Computed values

silicon, vanadium interstitial defect, q = +2, 3 unpaired spins
functional: r2SCAN
V-Si bond length (4 nearest Si atoms): 2.46 angstrom
V–Si bond-stretching stiffness for each of the 4 Si atoms closest to V: 4.8 eV/Å²
d(V–Si) for the 5th–10th nearest Si atoms: 2.75 angstrom
radial spring constant between vanadium and the 5th to 10th closest silicon atoms: 2.1 eV/Å²

Ru(tmm)(CO)2 adsorbed on Ru(10-15), tmm: trimethylenemethane
functional: r2SCAN+rVV10//rev-vdW-DF2
remark: the same calculation in rev-vdW-DF2 missed its lab check
formation energy referenced to solid Ru and gas-phase CH4, H2O and H2: 4.31 eV

amorphous HfO2 with 6.7×10¹⁴ OH/cm², isopropanol adsorbed, slab cell with a surface area of 1.19 nm²
functional: transition-state theory on r2SCAN+rVV10
remark: not checked against measurements; one patch of a glass that a learned potential made
kB T² d ln k_des/dT for molecular desorption at 250 °C: 1.14 eV
log10 of the pre-exponential factor for molecular desorption in s⁻¹ at 250 °C: 17.3
log10 of the molecular desorption rate constant in s⁻¹ at 150 °C: 3.7
log10 of the molecular desorption rate constant in s⁻¹ at 250 °C: 6.3
log10 of the molecular desorption rate constant in s⁻¹ at 350 °C: 8.1
log10 of the molecular desorption rate constant in s⁻¹ at 450 °C: 9.3

ZnO [P63mc], basal 90° Shockley partial, Burgers vector 1/3⟨1-100⟩, line along ⟨11-20⟩, glide plane (0001), core structure: glide set, unreconstructed, dipole array with cores 15 Å apart
functional: r2SCAN
remark: this method missed its lab check; the cell has little or no gap, so it may not be converged
core energy relative to the lowest-energy core structure in r2SCAN, average of the O and Zn cores: 0.018 eV/Å